KGa3 [I-4m2]
functional: mBJ
theoretical Eg (mBJ): 0.45 eV

Na3ScZrSe5 [Cm]
functional: mBJ
theoretical Eg (mBJ): 1.21 eV

Cd2AsP3 [Pc]
functional: mBJ
theoretical Eg (mBJ): 1.88 eV

Zr3Rh2IrBi3 [Imm2]
functional: mBJ
theoretical Eg (mBJ): 1.16 eV

IrSeBr [P21/m]
functional: mBJ
theoretical Eg (mBJ): 1.45 eV

LiYSeS [P212121]
functional: mBJ
theoretical Eg (mBJ): 2.65 eV